I6Sr2Zn (P-31m, no. 162); r2SCAN; crystallographic density Dx: 4.18 g/cm^3; E_compound − E_competing phases: 81 meV per atom; E_coh: 2.86 eV per atom
As4CdIn2Si (I-42m, no. 121); G0W0@HSE06 with spin-orbit coupling; signed inversion gap at the G0W0 level (negative when bands are inverted): 1.08 eV; G0W0 class margin: 1.08 eV
FeScSi (P-62m, no. 189); r2SCAN; B0: 114 GPa
CuF3H4N (Fdd2, no. 43); r²SCAN+U; largest atomic magnetic moment: 0.80 Bohr magnetons; magnetization: 0.00 T; energy change from FM to the most stable non-FM ordering: -41 meV per magnetic atom
MgIr2Zn5 (P4/mmm); r2SCAN; E_compound − E_competing phases: 35 meV per atom; density of states at the Fermi level: 0.32 per eV per atom
GeTa5 (Cm, no. 8); r2SCAN; formation energy: -0.1 eV per atom
WMo2O7 (P212121); r²SCAN+rVV10 (remark: the magnetic order is undecided); largest atomic magnetic moment: 0.13 Bohr magnetons; magnetization: 0.00 T; absolute spin polarisation at the Fermi level: 0.00 %; energy change from FM to the most stable non-FM ordering: 0.0 meV per magnetic atom
LiS6TaY2 (P21/c, no. 14), non-spin-polarized; r²SCAN+rVV10; calculated direct gap Eg^dir: 1.40 eV